monoclinic (P21/c) ZrO2 with Ba on 3.12% of the cation sites and Mo on 3.12% of the cation sites, stress-free, one quasi-random Zr30BaMoO64 cell; r²SCAN+rVV10; effective coordination of Ba atoms: 6.6; average first-shell bond length of Ba: 2.485 Å; effective coordination of Zr atoms: 6.7; average first-shell bond length of Zr: 2.143 Å; effective coordination of Mo atoms: 5.9; average first-shell bond length of Mo: 1.960 Å
TiC (Fm-3m), single additional Mg atom, in a C site, the original C pushed off it; r2SCAN; Bader charge on Mg: 1.23 e; μ(Mg): 0 μB; relaxation volume: 19.1 Å^3; minimum Mg-C distance: 2.12 Å; minimum Mg-Ti distance: 2.34 Å